Within ωB97X-D3(BJ), gas-phase ligand exchange between AlH(CH₃)₂ and Zn(C₂H₅)₂ to form AlH(C₂H₅)(CH₃) and Zn(C₂H₅)(CH₃) is found to have a distance between the newly bonded Al and C atoms in the first product of 1.96 Å, a Mayer bond order (MBO) of the newly formed Al–C bond in the first product of 1.02, a q_Hirshfeld(Al) in product 1 of 0.55 e, a new Zn–C bond length in the second product of 1.94 Å, a Mayer bond order of the second product's new zinc–carbon bond of 1.01 and a charge on the zinc centre in the second product by Hirshfeld partitioning of 0.48 e.
Within r2SCAN meta-GGA, Si at the Σ3 (111)[1-10] symmetric tilt grain boundary in fcc Ir (substituting for Ir 2.2 Å from the boundary plane, one solute atom per 0.77 nm²) (remark: this method missed its lab check) is found to have a segregation energy ΔE_seg from a bulk Ir substitutional site (negative if bound) of -0.13 eV.
Within transition-state theory on optB88-vdW//r²SCAN+rVV10, the reaction CF3C2H4SH → C3H4F3S* + H* (by C-H scission) on clean Ru(0001) (1.01 nm² cell, gas at 10 Pa) (remark: r2SCAN+rVV10 missed its lab check on sticking probabilities; assumes that the H is carried off; with estimated vibrations) is found to have a common logarithm of the net per-site reaction rate in s⁻¹ at 150 °C, competition from other reactions ignored of 4.2, a common logarithm of the net per-site reaction rate in s⁻¹ at 250 °C, competition from other reactions ignored of 4.3, a common logarithm of the net per-site reaction rate in s⁻¹ at 350 °C, competition from other reactions ignored of 4.2 and a common logarithm of the net per-site reaction rate in s⁻¹ at 450 °C, competition from other reactions ignored of 4.1.
Within HSE06 hybrid DFT, Sr₂Pt₂In (#15) (r2SCAN structure, axes b < c < a) is found to have a v_F (Fermi-surface average) of 5.20 ×10⁵ m/s.
Within r²SCAN + T-matrix and Boltzmann transport, a substitutional carbon impurity at the oxygen site in rutile GeO₂ (#136) (neutral, 1e20 defects/cm³) (remark: this method missed its lab check; the change in the bonds probably reaches beyond the atoms calculated) is found to have a ⟨τ_ph-def⁻¹⟩ at 1.5 THz (mass difference only) of 0.00045 ns⁻¹, a ⟨τ_ph-def⁻¹⟩ at 2 THz (mass difference only) of 0.0014 ns⁻¹, a ⟨τ_ph-def⁻¹⟩ at 3 THz (mass difference only) of 0.0062 ns⁻¹, a ⟨τ_ph-def⁻¹⟩ at 4 THz (mass difference only) of 0.017 ns⁻¹, a ⟨τ_ph-def⁻¹⟩ at 6 THz (mass difference only) of 0.12 ns⁻¹ and a ⟨τ_ph-def⁻¹⟩ at 8 THz (mass difference only) of 0.78 ns⁻¹.
Within r2SCAN meta-GGA, an O atom (bonded to 1 In and 3 Zn; 3.69 Å from the defect) at interstitial H (charge +1; as a hydroxyl; nearest metals Zn at 2.4 Å, Zn at 2.6 Å, In at 2.6 Å, In at 2.8 Å and In at 3.0 Å) in amorphous In-Zn oxide (In:Zn = 1:1) (remark: such values missed their lab check; a learned potential made the glass) is found to have a C_Q (e²qQ/h) of ¹⁷O of -1.73 MHz and a η_Q of 0.75.
V_O point defect at the 180° DW on (010) in o-HfO₂ (Pca2_1) (with the tetragonal pattern reversed and the polar layers in register, which is locally Pbca, charge +2, defect at (0.25, 0.75, 0.25) of the non-polar parent's cell, 3-fold O site, one defect per 53 Å² of wall, wall moving with oxygen staying in its cation tetrahedron) was studied in PBEsol on r²SCAN+rVV10 geometries (remark: not checked against measurements; the top may be too high, as the path runs back on itself; uncorrected for its images' field, which can attract the wall), where its ΔE‡ of the domain-wall step through the defect, easier direction equals 0.568 eV, its barrier to the wall stepping through the defect in the less favourable direction equals 0.656 eV, its largest overall uphill energy for the domain wall to get past the defect, easier of the two directions equals 1.980 eV and its overall activation energy for the domain wall to cross the defect, harder direction equals 1.980 eV.
Within optB88-vdW//r²SCAN+rVV10, the reaction Hf(OtBu)4 → Hf(OtBu)3* + OtBu* (Hf(OtBu)4 = tetrakis(tert-butoxo)hafnium) at a full inhibitor layer of acetylacetone (enol) (bound by Hacac → C5H7O2* + ½ H2; 2.7 per nm²) on bare Cu(111) (1.48 nm² cell) (remark: not checked against measurements; an unconfirmed saddle; the inhibitors move aside, over an unknown barrier) is found to have an apparent barrier (transition state vs. separated reactants) of 0.76 eV, an E_TS − E_IS, with the adsorbed state as initial state (IS) of 1.84 eV and a ΔE‡ shift of the TS level by the inhibitor (inhibited − uninhibited, best site on each) of 1.52 eV.
Within r²SCAN ΔSCF on r²SCAN+rVV10 geometries, a surface Ga atom (bonded to 3 O, and to C of the adsorbate; 1.9 Å below the adsorbate-free surface's top heavy atom) beside reacted AlMe3 (split into C2H6Al (on O) and CH3 (on Ga)) on amorphous InGaZnO4 with 6.9 OH per nm² (coverage 0.86 per nm²) (remark: its lab check passed, but had no case like this; one small patch, and a learned potential made the glass; the surface is metastable, as it has a lower form; other products may be lower) is found to have a ΔBE(Ga 2p3/2) vs. the substrate peak of -0.11 eV, a Ga 2p3/2 initial-state shift vs. the substrate line of -0.12 eV and a final-state (screening) contribution to the Ga 2p3/2 binding energy shift from the substrate line of 0.01 eV.
Within rev-vdW-DF2, the band of the O-H stretch of hydrogen-bonded OH bonded to Si (the highest in wavenumber of 3 such; one mode per cell) at the reacting site after the step O-H* + SiMe2(NMe2)2 → O-SiMe(NMe2)2* + CH4 on amorphous SiO₂ with a surface OH density of 4.1 nm⁻² (1.5 nm² cell) (remark: not checked against measurements; one small patch, and a learned potential made the glass; the product may have lower forms) is found to have an infrared intensity I_⊥ (per cell, field perpendicular to the surface plane) of 15 km/mol.
the reaction CH3CH2CH3* → CH3CH2CH2* + H* on Al-terminated θ-CuAl2(001) was studied in RPBE//rev-vdW-DF2 (remark: not checked against measurements), where its surface reaction energy ΔE, each adsorbate in its own cell equals 0.38 eV.
OH on a fluorinated bixbyite Y₂O₃(111) slab with 3.1 F in bridging sites per nm² (coverage 0.52 per nm², intact) was studied in r²SCAN+rVV10 (remark: the gap nearly closes, so it's sensitive to the cell and method; a bond of the surface opens), where its adsorbate charge state from Bader charge analysis (net charge, electron gain negative) equals -0.80 e, its change in vacuum level on adsorption equals -0.04 eV and its unsigned net spin moment of the adsorbate by Hirshfeld population analysis equals 0.00 μ_B.
the elementary step *MoCl₃ → *MoCl₂ + *Cl on tetragonal-phase MoSi₂(110) with mixed Mo/Si termination was studied in RPBE//rev-vdW-DF2 (remark: this method puts whole depositions too far uphill), where its surface reaction energy ΔE, each adsorbate in its own cell equals -0.09 eV.
Within r2SCAN meta-GGA, H_i point defect near the interface of a-HfO₂ on a-In₂O₃ (2.1 Å into the amorphous In2O3 from interface 2, bonded to 1 O at charge +1, bonded to 1 In at charge -1, Fermi level at the VBM of amorphous In2O3, against H2 molecules) (remark: one site in one model; includes a wider rearrangement of the stack; not converged with the cell's size; its depth differs with its charge; not checked against measurements) is found to have a formation energy of the defect with charge q = -1 of 3.25 eV.
Within RPBE on rescaled r²SCAN geometries, a freestanding 0.67-nm-thick (111)-oriented thin film of Nb (#229) (7 atomic layers) (remark: functionals differ widely on its moments) is found to have a highest atom-resolved magnetic moment of 0.00 μ_B.
Within rev-vdW-DF2, the reaction CH2CO* → CH2* + CO* on Mo(110) (remark: this method missed its lab check) is found to have an activation energy from the adsorbed reactant of 0.71 eV and an apparent activation energy relative to the gas-phase reactant of -2.11 eV.